Calculations on an O atom (bonded to 3 In and 1 Zn; to 2 In and 1 Zn without the defect; 3.09 Å from the defect) at interstitial H (charge -1; as H on metal; nearest metals In at 1.8 Å, Ga at 2.8 Å, In at 3.1 Å, In at 3.1 Å and Zn at 3.2 Å) in a-InGaZnO₄ at a low density of 4.75 g/cm³ with LAK on r2SCAN geometries (remark: such values missed their lab check; a learned potential made the glass; usually not the lowest form at this charge) yield a quadrupole coupling C_Q of ¹⁷O of 2.26 MHz.